DFT results

Compound; Space group; Theory; Mixing enthalpy with respect to F-43m NbCo4Ag and F-43m NbNi4Ag [meV per atom]; Arithmetic mean of the Voigt and Reuss shear moduli [GPa]; VRH-averaged elastic modulus E [GPa]; Maximum zone-centre vibrational frequency of the computational cell [1/cm]; Isotropic Poisson ratio (VRH); Longitudinal sound velocity vl (polycrystalline) [km s⁻¹]
NbCo3NiAg; R3m, #160; DFT (PBEsol); 6.150; 103.1; 267.1; 394.6; 0.295; 5.993